Computed values

H₂ on H/Ru(0001) at an H precoverage of 13.8 atoms/nm², 1.02 nm² cell; RPBE//rev-vdW-DF2 (remark: the same calculation in rev-vdW-DF2 missed its lab check on clean surfaces; it may split as it lands); change in adsorption energy from the clean surface (positive if weaker) 0.32 eV
MoOCl₃ on Cl/Mo(110) at an Cl precoverage of 5.3 atoms/nm², 1.12 nm² cell; r2SCAN+rVV10//rev-vdW-DF2 (remark: the same calculation in rev-vdW-DF2 missed its lab check on clean surfaces; the layer rearranges into a higher form than its reference, and a lower one may exist; it may split as it lands; an adsorbed state may be short-lived); change in adsorption energy from the clean surface (positive if weaker) 1.70 eV